{"compound": "(10-10)-oriented trigonal AuCuSn2 surface", "space_group": "#164", "system": "3.7 Å film", "method": "PBEsol", "work function Φ [eV]": 4.40}